Computed values

Within PET-OMAD-S (machine-learned potential), Cd2Be3S3Se2 (Imm2) is found to have a bulk modulus K of 72 GPa.
Pu2O2Se (P-3m1, No. 164) was studied in DFT-HSE06 (remark: doubtful), where its DOS near EF (about ±0.2 eV) equals 0.028 states/eV per atom and its degree of spin polarisation around EF equals 100 %.
Ca2Cu2PAs (P-6m2, No. 187) was studied in OFR2, where its DOS near EF (about ±0.2 eV) equals 0.127 states/eV per atom.
PdAu2InBi (P3m1, No. 156) was studied in DFT-HSE06, where its formation enthalpy equals -0.07 eV atom⁻¹.
Within DFT-r2SCAN, MgTiF6 (P-31c, No. 163) (-3% axial strain in the [0001] direction) is found to have a calculated lowest direct band-gap energy E_dir of 5.351 eV.
Pb2SnHg2Te5 (R3m, No. 160) was studied in AM05 (remark: doubtful: it includes the strain energy of another functional's geometry), where its formation enthalpy equals -0.25 eV atom⁻¹.
Ti3In5 (Pmmm, No. 47) was studied in PBEsol+DMFT, where its largest long-lived d-shell local moment in the paramagnetic state equals 0.358 μ_B, its largest equal-time local magnetic moment of any d shell equals 1.691 μ_B and its quasiparticle mass renormalisation equals 1.273.
Mo2Fe3Ni4 (C2/m, No. 12) was studied in DFT-r2SCAN (remark: doubtful: it includes the strain energy of another functional's geometry), where its formation enthalpy equals 0.09 eV atom⁻¹.